Simulation summary

ScHfNi2 (Fm-3m) was studied in r2SCAN, where its N(E_F) equals 0.75 per eV per atom.
Within r2SCAN, HgPd6Th (P4/mmm) is found to have a N(E_F) of 0.39 per eV per atom.
Al16Pt3Sc4 (P4/mmm) was studied in r2SCAN, where its N(E_F) equals 0.20 per eV per atom.
AlLa5Pd2 (I4/mcm) was studied in r2SCAN, where its N(E_F) equals 0.62 per eV per atom.
PbSe (Pm-3m) was studied in r²SCAN+rVV10, where its N(E_F) equals 0.31 per eV per atom.
Within r2SCAN, Hf6IrBi2 (P-62m) is found to have a N(E_F) of 0.50 per eV per atom.
Within r²SCAN+rVV10, La6Bi2Sb3Te (C2/m) is found to have a N(E_F) of 0.23 per eV per atom.
Al5V2 (P4/mbm) was studied in r2SCAN, where its N(E_F) equals 0.30 per eV per atom.
B6Ru8Y3 (Fmmm) was studied in r2SCAN, where its N(E_F) equals 0.63 per eV per atom.
CoRuScTa (P4mm) was studied in r2SCAN, where its N(E_F) equals 0.50 per eV per atom.
Within r2SCAN, O12PtSc6 (R-3) is found to have a N(E_F) of 0.18 per eV per atom.
CSi9Y15 (P63mc) was studied in r2SCAN, where its N(E_F) equals 0.56 per eV per atom.
Within r2SCAN, GaGe3Sr3 (C2/m) is found to have a N(E_F) of 0.23 per eV per atom.
K5O12Pu3 (P-62m) was studied in r²SCAN+U, where its N(E_F) equals 0.045 per eV per atom.
Ag5Au6Sb (Immm) was studied in r2SCAN, where its N(E_F) equals 0.26 per eV per atom.
Within r2SCAN, Ag4InMg3 (P4/mmm) is found to have a N(E_F) of 0.23 per eV per atom.
SrPd4As6 (C2/c) was studied in r2SCAN, where its N(E_F) equals 0.028 per eV per atom.
Within r2SCAN, AuCu4Pt3 (I4/mmm) is found to have a N(E_F) of 0.36 per eV per atom.
Ni3Zr (R-3m) was studied in r2SCAN, where its N(E_F) equals 0.29 per eV per atom.
Within r2SCAN, CoPd4Pt5 (P4/mmm) is found to have a N(E_F) of 1.32 per eV per atom.
YCoSn3 (Cmmm) was studied in r2SCAN, where its N(E_F) equals 0.55 per eV per atom.
Within r2SCAN, AlAu6Zr2 (C2/m) is found to have a N(E_F) of 0.27 per eV per atom.
Within r2SCAN, Mg5Ir2 (P63/mmc) is found to have a N(E_F) of 0.38 per eV per atom.
In5IrLa3 (P-62m) was studied in r2SCAN, where its N(E_F) equals 0.46 per eV per atom.
Within r2SCAN, AgGa7La2 (P-4m2) is found to have a N(E_F) of 0.18 per eV per atom.
CoCrMo (Imma) was studied in r2SCAN, where its N(E_F) equals 0.65 per eV per atom.
Within r²SCAN+rVV10, NY2 (R-3m) is found to have a N(E_F) of 0.34 per eV per atom.
CaNi2Sb (R-3m) was studied in r2SCAN, where its N(E_F) equals 0.56 per eV per atom.
CoRhSiTi (F-43m) was studied in r2SCAN, where its N(E_F) equals 0.11 per eV per atom.
Within r2SCAN, PuZrAs2 (R-3m) is found to have a N(E_F) of 0.18 per eV per atom.
Within r2SCAN, AuBPt2 (R-3m) is found to have a N(E_F) of 0.20 per eV per atom.
Within r2SCAN, Hf2ZnZr (P4/mmm) is found to have a N(E_F) of 0.93 per eV per atom.